Calculated properties

Crystal & Space group & Case & Functional & Remark & Static relative permittivity & experiment \\
\hline
yttrium gallium aluminum nitride (YGaAl$_{2}$N$_{4}$) & P3m1 & - & PBE & - & 11.5 & - \\
ordered Ga$_{0.5}$Al$_{0.5}$P & P3m1 & - & PBE & - & 11.6 & - \\
rubidium indium sulfide (RbInS$_{2}$) & I4/mcm & - & PBEsol & - & 8.5 & - \\
rhombohedral BaTiO3 & R3m & +1.5% biaxial strain in the (0001) plane & PBEsol & - & 41.8 & unstrained BaTiO3 (trigonal, R3m): static permittivity 500 (173 to 203 K, approximate, below 1e8 Hz) \\
In$_{2}$O$_{2}$ClBr & Pmm2 & - & PBE+D3(BJ) & - & 8.0 & - \\
scandium iodide & P-31m & - & PBE+D3(BJ) & - & 9.6 & - \\
indium gallium aluminum phosphide (InGaAlP$_{3}$) & P3m1 & ε$_{biax}$ = -2% in the (0001) plane & PBEsol & doubtful & 12.2 & - \\
Ba2CaMoO6 & I4/m & - & PBE & - & 34.2 & - \\